Task: estimate the GGA-PBEsol result for Nb2VN3 in Amm2, orthorhombic.
Answer: V/N 9.9 Å3/atom

Q: What does PET-OMat-S (machine-learned potential) give for K2ThCu2S4 in C2/m, monoclinic ((100) plane strained biaxially by +0.5%)?
A: The V/N is 23.6 Å3/atom.